Mg₂₃Sr₆ in #225 was studied in r2SCAN meta-GGA, where its density equals 2.18 g/cc, its decomposition energy ΔEd (compound minus competing phases) equals -4 meV atom⁻¹, its cohesive energy per atom equals 1.81 eV/atom and its D(EF) equals 0.64 per eV per atom.